Computed values

## Heusler ErCu2In
PBEsol+U+SOC results
magnetic moment: 0.7 μB/atom

## Fe2Ge (I4/mmm, no. 139), (001) face, 11.6 Å thick film
DFT-PBEsol results
magnetic moment: 1.5 μB/atom

## Ti6V6Cr2Cu (Fmmm, no. 69)
DFT-r2SCAN results
remark: doubtful
magnetic moment: 0.4 μB/atom

## Mo, (001)-cut slab, ~8 Å thick, outermost Mo replaced by Fe
DFT-PBEsol results
magnetic moment: 0.3 μB/atom

## Sc2MnFeCGe2 (Cm, no. 8), (010) face, 7.3 Å thick film
DFT-r2SCAN results
magnetic moment: 0.6 μB/atom

## Pu2RuOsB8 (Amm2, no. 38)
DFT-r2SCAN results
remark: not the ground state
magnetic moment: 0.8 μB/atom

## La2NiTiO6 (P21/c, no. 14)
optPBE-vdW results
magnetic moment: 0.2 μB/atom

## Co2PdCuO (P4/mmm)
PBEsol+SOC results
magnetic moment: 0.6 μB/atom

## Mn2CoAl (P4mm), (110) surface, 8.0 Å film
BEEF-vdW results
magnetic moment: 1.9 μB/atom

## NaNiO2 (Pmmn, no. 59), (100) face, 8.4 Å thick film
DFT-HSE06 results
magnetic moment: 0.4 μB/atom

## MnTiO3 (Pnma), (100) surface, 10.6 Å film
PBEsol+U results
remark: not the ground state
magnetic moment: 1.0 μB/atom

## Mn2Co2SiGe (P-6m2)
DFT-r2SCAN results
magnetic moment: 1.2 μB/atom

## PtNi3 (R-3m, no. 166), (11-20) face, 3.9 Å thick film
BEEF-vdW results
magnetic moment: 0.7 μB/atom

## U2Pd2Sn (P4/mbm, no. 127), (100) face, 7.4 Å thick film
DFT-PBEsol results
magnetic moment: 1.0 μB/atom

## Rh, (0001)-cut slab, ~13 Å thick, outermost Rh replaced by Ni
EV93 results
magnetic moment: 0.4 μB/atom

## MoCo3 (Pmmn), (100) surface, 8.0 Å film
DFT-PBEsol results
magnetic moment: 0.4 μB/atom